Hg2SiO4 (Fddd), Al substituting for Si, 1 in 4 | PBE+D3(BJ) | unit-cell parameter a 6.495 Å | lattice parameter b 10.69 Å | length of lattice vector c 11.52 Å | mean distance between the dopant and its 4 nearest neighbours 1.780 Å | relative change in mean atomic volume -0.891 %
FeCoPd2 (No. 47), copper substitutional on iron (Cu_Fe), 1 in 8 | DFT (PBE) | substitution energy E_sub 0.09 eV
Li2CaSiO4 (No. 121), neutral calcium antisite on the lithium site (Ca_Li), 32-atom cell, from the pure elements | DFT (PBEsol) | formation enthalpy 3.17 eV
In6TeSSe4 (No. 8), nanosheet, 2 layers | PBE+D3(BJ) | effective mass of electrons 0.16 m₀
fcc Zr, (001) surface, 9.1 Å film | DFT (PBE) | specific surface energy 1.41 J/m² [measured: Zr (α (hcp), P63/mmc): mean surface energy = 1.9 J/m²]
Al2SeS (No. 31), (100) surface, 7.5 Å film | DFT (PBE) | electron affinity (EA) 3.98 eV
Al4N3F3 (No. 5), (100) surface, 16.2 Å film | PBE0@PBE | calculated Eg 3.72 eV
rocksalt PbS, (001) surface, 5.9 Å film | DFT (PBE) | specific surface energy 0.11 J/m²